BaPt2GeBi (No. 11), (100) face, 9.5 Å film by r²SCAN -> E_surf 0.61 J m⁻²
GaAs (No. 136), (100) face, 13.8 Å film by HSE06 -> E_surf 0.43 J m⁻²; vs expt.: GaAs (F-43m): surface energy 0.73 J/m² (single crystal, (110) face, indentation bend fracture)
CaPdAlSi2 (I-4m2), (100) surface, 4.1 Å film by r²SCAN -> E_surf 1.20 J m⁻²
ScRhSi3 (Cmmm), (100) surface, 3.9 Å film by HSE12s (remark: doubtful: it includes the strain energy of another functional's geometry) -> E_surf 1.62 J m⁻²
Ti2VMo2 (No. 166), (0001) face, 4.5 Å film by HSEsol (remark: doubtful: it includes the strain energy of another functional's geometry) -> E_surf 2.42 J m⁻²
CaPt4Ge2 (P42/mnm), (001) surface, 9.8 Å film by r²SCAN -> E_surf 1.42 J m⁻²
Hf4TiN4 (I4/m), (001) surface, 6.8 Å film by WC (remark: doubtful: it includes the strain energy of another functional's geometry) -> E_surf 1.84 J m⁻²
PdNi2Sn4 (C2/m), (110) surface, 11.6 Å film by HSE12s (remark: doubtful: it includes the strain energy of another functional's geometry) -> E_surf 1.12 J m⁻²
Nb4WGe3 (I4/mcm), (101) surface, 11.4 Å film by PET-OMat-S (machine-learned potential) -> E_surf 1.83 J m⁻²
Zr4VCN4 (No. 107), (110) face, 9.0 Å film by HSE06 (remark: doubtful: it includes the strain energy of another functional's geometry) -> E_surf 1.51 J m⁻²
NaHClBr (No. 8), (010) face, 6.6 Å film by PET-OMAD-S (machine-learned potential) -> E_surf 0.13 J m⁻²
KAgF3 (No. 62), (100) face, 12.3 Å film by LDA (remark: doubtful: it includes the strain energy of another functional's geometry) -> E_surf 0.40 J m⁻²
Ag2ClBr (Fmm2), (110) surface, 8.1 Å film by PBEsol -> E_surf 0.09 J m⁻²
LaZr2Ga2 (No. 139), (100) face, 4.3 Å film by HSE06 (remark: doubtful: it includes the strain energy of another functional's geometry) -> E_surf 1.46 J m⁻²
Y4ZnAl (No. 123), (110) face, 9.9 Å film by PBEsol -> E_surf 1.08 J m⁻²
NbMoSi (No. 189), (10-10) face, 6.0 Å film by PET-OMat-S (machine-learned potential) -> E_surf 2.48 J m⁻²